DFT results

Q: What does r2SCAN+rVV10 give for a rearranged form of bare C54-TiSi2(001), after adsorbing 7.7 Cl per nm² (1.57 nm² cell) (remark: a rebuilt layer, which a real surface needn't reach; from a provisional projection)?
A: The mean ICOHP of the intact back bonds to Si, Ti before the modification (surface Si bonded to 1 Cl of the added atoms) is -2.44 eV and the mean ICOHP of the intact back bonds to Si, Ti after the modification (surface Si bonded to 1 Cl of the added atoms) is -1.97 eV.